Computed values

r2SCAN predicts that tetragonal Ta$_3$Nb$_4$V (P4/mmm) has a DOS(E$_F$) (with SOC) of 1.30 per eV per atom and an atomization energy per atom with SOC of 6.56 eV/atom. r2SCAN predicts that TaNb2Mo (P4/mmm) has a tantalum 5d density of states at the Fermi energy per eV per tantalum atom of 1.05, a niobium 4d density of states at the Fermi energy per eV per niobium atom of 0.84 and a molybdenum 4d density of states at the Fermi energy per eV per molybdenum atom of 0.84. r2SCAN predicts that orthorhombic ScMoAl (Amm2) has an interband part of Im ε(ω) at a photon energy of 3 eV of 14 and an interband part of Im ε(ω) at a photon energy of 5 eV of 7.5. r2SCAN gives tetragonal Sc$_4$Ru$_5$Ga (P4/mmm) an average volume of scandium atoms by Bader partitioning of 9.9 Å³, an average volume of ruthenium atoms by Bader partitioning of 21.1 Å³ and an average volume of gallium atoms by Bader partitioning of 12.1 Å³. r2SCAN predicts that NbWPd (P4/nmm) has a Fermi-level density of states of 0.50 per eV per atom. r2SCAN gives orthorhombic Ca$_2$PdSi$_3$ (Fmmm) a λ at the reflectance dip of 420 nm and a reflectivity at the dip wavelength of 37 %. r2SCAN+rVV10 predicts that rhombohedral Rh$_3$Te$_8$ (R-3) has a rigidity modulus of 49.8 GPa, a Young modulus of 121 GPa, a transverse contraction ratio of 0.22, a density ρ of 8.19 g/cm^3, a hydrostatic bulk modulus of 71.9 GPa and an A^U of 0.27. r2SCAN+rVV10 predicts that Ba7PS5 (Cmcm) has a number of electrons in occupied 5p states per Ba atom of 6.0, a mean energy of the filled barium 5p states measured from the Fermi level of -14.20 eV, a number of electrons in occupied 3p states per P atom of 4.9, a mean energy of the filled phosphorus 3p states measured from the Fermi level of -1.78 eV, a number of electrons in occupied 3p states per S atom of 5.5 and a mean energy of the filled sulfur 3p states measured from the Fermi level of -3.50 eV.